{"formula": "monoclinic hafnium oxide", "sg": "P21/c", "case": "pair made of a La-on-Hf substitution and interstitial H, net magnetization 1 μB (q = -1), 0 μB (q = -2), metastable geometry for q = -1", "xc": "HISS", "remark": "one charge is never the lowest (negative U); the host also self-traps holes; such barriers missed their lab check, and real ones can be far lower", "Marcus barrier height for hole trapping at the defect with charge -2 [eV]": 0.16}
{"formula": "diamond cubic Si", "sg": "Fd-3m", "case": "Sb on Si's site next to Se on Si's site, net spin 0 μB at charge +1 and 1 μB at charge 0", "xc": "HISS", "remark": "it has rearranged away from the named sites; such barriers missed their lab check, and real ones can be far lower", "ΔE_b for e⁻ capture (Marcus), initial charge state +1 [eV]": 0.02}